- thermal ALD of tungsten on W(110) with W(CO)6 as the precursor, followed by HI and then H2, doses: 10 Pa for 2 s then 100 Pa for 10 s then 100 Pa for 10 s, with 5 s purges: a mean-field microkinetic model on rev-vdW-DF2 (worse than guessing on published processes) (remark: this model missed its lab check; the model has no sink for the precursor's carbon, so any that stays limits growth; no growth of W, with solid WC favoured; that may be false, as this functional puts deposition too far uphill) net W growth per cycle (300 °C) 0.00 atoms/nm², net W growth per cycle (400 °C) 0.00 atoms/nm²